First-principles data

formula	space group	theory	result
Rb2IrNb3O12	R-3m, rhombohedral	r2SCAN meta-GGA	states at Fermi level with spin-orbit coupling 0.14 per eV per atom
Sr2RhIrO6	C2/m	r2SCAN meta-GGA	states at Fermi level with spin-orbit coupling 0.25 per eV per atom
AcBiAs2	Pm, monoclinic	r2SCAN+rVV10	states at Fermi level with spin-orbit coupling 0.02 per eV per atom
Ba2IrOs3O12	C2, monoclinic	r2SCAN meta-GGA	states at Fermi level with spin-orbit coupling 0.16 per eV per atom
Sr6AlIr2O12	C2/m, monoclinic	r2SCAN meta-GGA	states at Fermi level with spin-orbit coupling 0.13 per eV per atom
V3PtC	R-3m, rhombohedral	r2SCAN meta-GGA	states at Fermi level with spin-orbit coupling 0.37 per eV per atom; cohesive energy with spin-orbit coupling 5.88 eV/atom
MgInBi	F-43m	r2SCAN+rVV10	states at Fermi level with spin-orbit coupling 0.04 per eV per atom
Ba2PdIr3O12	R-3m, rhombohedral	r2SCAN meta-GGA	states at Fermi level with spin-orbit coupling 0.27 per eV per atom
MgPdIr2O6	Cmmm, orthorhombic	r2SCAN meta-GGA	states at Fermi level with spin-orbit coupling 0.51 per eV per atom
MnNi2Pt9	P4/mmm, tetragonal	r2SCAN meta-GGA	states at Fermi level with spin-orbit coupling 0.97 per eV per atom
W3Te2S4	P3m1, trigonal	r2SCAN+rVV10	states at Fermi level with spin-orbit coupling 0.08 per eV per atom
Cu2AuF8	P-1, triclinic	r2SCAN+rVV10	states at Fermi level with spin-orbit coupling 0.48 per eV per atom
La6MnBi2	P-62m, hexagonal	r2SCAN+rVV10	states at Fermi level with spin-orbit coupling 0.66 per eV per atom
Y11Ir5O28	P1, triclinic	r2SCAN meta-GGA	states at Fermi level with spin-orbit coupling 0.12 per eV per atom
LiMgHgBi	F-43m	r2SCAN meta-GGA	states at Fermi level with spin-orbit coupling 0.019 per eV per atom
Ga2BiAs	I-42d, tetragonal	r2SCAN+rVV10	states at Fermi level with spin-orbit coupling 0.002 per eV per atom